DFT results

compound & space group & system & method & remark & result \\
\hline
Nb$_2$CN(110) surface & Cmc2$_1$, No. 36 & film 12.4 angstroms in thickness & SevenNet-0 (machine-learned potential) & - & surface energy γ 1.83 J/m2 \\
Ba$_2$S & P4/nmm, No. 129 & neutral S interstitial, 24 atoms per supercell & r2SCAN & - & max. displacement of host atoms 0.089 Å \\
FeGa$_5$ & I4/mcm, No. 140 & Mn on the Fe site, 1 of 8 replaced & BEEF-vdW & doubtful: it includes the strain energy of another functional's geometry & substitutional energy 0.05 eV \\
Mo$_2$V$_2$S$_7$Se & P3m1, No. 156 & neutral Mo on the vanadium site (next to 6 S), 36 atoms per supercell & rVV10 & - & N(E) within ~0.4 eV of E$_F$ 0.304 states/eV per atom; spin polarisation of the electronic states near the Fermi level -10.46 %; net spin magnetisation per cell 2.66 Bohr magnetons; highest spin magnetic moment among all atomic sites 0.787 Bohr magnetons \\